Simulation summary

gaseous trichlorooxovanadium (VOCl3), V atom (bonded to O and 3 Cl), gas phase, single molecule / RPBE ΔSCF on r2SCAN+rVV10 geometries (remark: its lab check passed, but lacked some of these elements; its calibration, in a metal, may not carry over; less sure for a transition metal in a compound) / vacuum-referenced V 2p3/2 core-level binding energy calibrated against one experimental peak: 523.97 eV